First-principles data

With DFT-r2SCAN, we obtain for TaPdAg [P4/nmm] a magnetic moment of 0.0 Bohr magnetons per atom.

With DFT-r2SCAN, we obtain for SrCa<sub>2</sub>Al<sub>2</sub>N<sub>4</sub> [Cc] a magnetic moment of 0.0 Bohr magnetons per atom.

With r2SCAN+U, we obtain for Ba<sub>3</sub>Fe<sub>2</sub>O<sub>7</sub> [Ccce] a magnetic moment of 0.7 Bohr magnetons per atom.

Calculations on Hf29TiO32N18 [Cm] with DFT-r2SCAN (remark: the magnetic order is undecided) yield a magnetic moment of 0.0 Bohr magnetons per atom.